First-principles data

r2SCAN on HSE06 geometries predicts that Al on Ti's site in anatase TiO2 [I41/amd] (charge 0, spin 1/2, about Cs symmetry, nucleus: Ti with 6 O at 1.84 to 2.07 Å, 2.07 Å from the atom with the most spin) (remark: a lower, rearranged state exists) has a ⁴⁷Ti quadrupolar coupling constant of 17.5 MHz and a spin density integrated over the atom's Voronoi cell of -0.025 electrons.